With WC, we obtain for Fe3Mn6GeSi2 [P-3m1] (-2.25% equibiaxial strain in (0001), other strain components zero) a density of states within about 0.4 eV of the Fermi level of 0.883 states/eV per atom, a spin polarisation near the Fermi level of 14.38 % and a largest spin moment on one atom of 1.991 μB.
With RPBE, we obtain for Pb2HfSnO6 [P4mm] a hole mass (harmonic mean over directions) of 0.753 m_e.
Calculations on In3Ga2Sb2As3 [R3m] with DFT (PBE) yield a density of 5.288 g/cm³, a mean distance to the nearest neighbour of 2.631 Å, a lattice constant a of 4.385 Å, a lattice constant c of 53.86 Å and a mean distance from the Sb site to its 4 nearest neighbours of 2.746 Å.
With HSE06@PBE, we obtain for KInTe2 [I4/mcm] a computed band gap of 1.6 eV.